Computed values

Q: What does PET-OMAD-S+D3(BJ) (machine-learned potential) give for ordered Cs0.5Na0.5F (R-3m, No. 166)?
A: The V/N is 17.9 Å^3/atom.

Q: What does SevenNet-l3i5 (machine-learned potential) give for Pb3HfZr2O9 (P3m1, No. 156)?
A: The V/N is 15.1 Å^3/atom.

Q: What does PBE give for SnSi3Ge4 (Pmm2)?
A: The V/N is 23.8 Å^3/atom.

Q: What does MACE-MPA-0 (machine-learned potential) give for Li6PbO5 (I4mm, No. 107)?
A: The V/N is 10.4 Å^3/atom.

Task: estimate the PET-OMat-S (machine-learned potential) result for CoCuAl2 (Fm-3m, No. 225).
Answer: V/N 12.4 Å^3/atom

Task: estimate the PBE result for Zr5CuPb3 (P63/mcm, No. 193) (at 0.5 GPa).
Answer: V/N 22.0 Å^3/atom

Q: What does PBEsol give for ordered Cd0.25Zn0.75 (Pmm2, No. 25) (remark: doubtful: it relaxed to a cell whose proportions differ from the given one's by over 8%)?
A: The V/N is 15.3 Å^3/atom.

Q: What does PBEsol give for Y2In5N7 (R-3m, No. 166)?
A: The V/N is 13.0 Å^3/atom.